Calculated properties

1. Mg₂Zn₃Se₄Te (R3m, #160), -3.6% [11̄00] uniaxial strain: r²SCAN+D3(BJ) ΔE vs. the undeformed cell 6.457 meV per atom, uniaxial stress (tension positive) -2.235 GPa
2. MoRu₃Cu₂ (P4/mmm, #123): PET-MAD-S 1.6 (machine-learned potential) (remark: without LO-TO splitting) highest optical phonon frequency at Γ 249 cm⁻¹
3. AgAlGeO₄ (I4̄, #82): PBEsol bulk elastic modulus 76 GPa
4. Sn₄Ge₇Si (P3m1, #156): GAM calculated bandgap energy 0.0 eV
5. AgGaSnO₄ (I4̄, #82): DD-RSH-CAM+SOC calculated direct band gap 4.108 eV
6. In₂GaN₃ (P3̄m1, #164): PBEsol (remark: without LO-TO splitting) highest optical phonon frequency at Γ 558 cm⁻¹
7. In3PAs2 (I4/mmm): r²SCAN formation energy -0.1 eV/atom
8. InBSb₂ (P4̄m2, #115), -1% [100] uniaxial strain: PBEsol (remark: without LO-TO splitting) highest optical phonon frequency at Γ 495 cm⁻¹
9. Ti3NbPd8 (Immm): r²SCAN formation energy -0.6 eV/atom
10. SnPtGe (F-43m): SOGGA bulk elastic modulus 123 GPa
11. K3NaSiCN4 (Cm): LDA (remark: doubtful: it includes the strain energy of another functional's geometry) formation energy -0.5 eV/atom
12. Ba₂ZnH₆ (P3̄m1, #164): r²SCAN formation energy -0.5 eV/atom